Calculated properties

- antipolar o-ZrO2 (100) film (Pbca, freestanding, 6 cation layers thick), hkl in the 10.1 × 5.3 × 5.1 Å cell setting, NH-for-O substitution at 1 per 27 Å² on each face: HSE06 on r2SCAN+rVV10 geometries (remark: not checked against measurements; sensitive to the arrangement of H) unsigned vacuum potential jump ΔV_vac between opposite faces 0.00 eV, ionization energy shift with respect to the bare film (referenced to the bulk band edge, average of both faces) -0.85 eV
- a-InGaZnO (In:Ga:Zn = 1:3:2), O atom (bonded to 2 Ga and 1 Zn; 2.99 Å from the defect) at interstitial H (charge +1; as a hydroxyl; nearest metals Zn at 2.2 Å, Zn at 2.4 Å, Ga at 2.4 Å, Zn at 2.5 Å and Zn at 2.5 Å): HSE06 on r2SCAN geometries (remark: such values missed their lab check; a learned potential made the glass) ¹⁷O C_Q 4.00 MHz
- the reaction CH2C(O)CHCO* → CH2C(CH)O* + CO* on Ru(0001): optB88-vdW//rev-vdW-DF2 (remark: not checked against measurements) reaction energy with each species adsorbed separately -0.07 eV
- CF2 on the rutile SnO2 (110) surface, bare, molecular adsorbate, areal density 0.78 nm⁻²: r2SCAN+rVV10 (remark: not checked against measurements; electrons probably enter the slab's conduction band, so it's sensitive to the cell and method; a lower structure may have been missed; depends on the slab's thickness; a bond of the surface opens) energy of adsorption, negative when adsorption is favorable -2.95 eV
- the aqueous cleavage of the Si-O bond of Si(OSiH3)2F-OSiH3 (a cluster model of SiO2) by NH2O⁻, 3 further explicit waters, etchant at 1 mol/L, associative path: PBE0-D3(BJ)/SMD//B3LYP-D4 (remark: this method missed its lab check) Gibbs free energy of the product complex relative to the separated reactants at 25 °C -17.8 kJ/mol
- intermediate of the gas-phase abstraction RhCl3 + CH3 → RhCl2 + CH3Cl, doublet, with both the old and the new bonds: PW6B95-D3(BJ)//ωB97X-D3(BJ) (remark: not checked against measurements; a ground state's spin is unsure) ΔH_298 with respect to the isolated reactants -195.1 kJ/mol
- gas-phase reaction Zn(NiPr2)2 → ZnH(NiPr2) + iPrN=CMe2: CCSD(T)//PBE0-D3(BJ) (remark: not checked against measurements) 298 K reaction enthalpy 99.9 kJ/mol
- hcp Re: PBEsol (remark: not checked against measurements; the lattice has imaginary phonons at 295 K in one or more functionals) total Fermi surface area, summed over both spins 52.6 Å⁻², average Fermi velocity 7.09 ×10⁵ m/s, N(EF) 0.746 states/(eV atom)